Computed values

Task: estimate the PBEsol on r²SCAN+rVV10 geometries result for a free film of body-centred tetragonal (P42/mnm) ZnO (bare, simple bulk/surface-energy estimate with no other terms) (remark: the same calculation in r2SCAN+rVV10 missed its lab check; rough under about 2 nm).
Answer: thickness below which it is more stable than the wurtzite (P63mc) phase (at that phase's density) 1.5 nm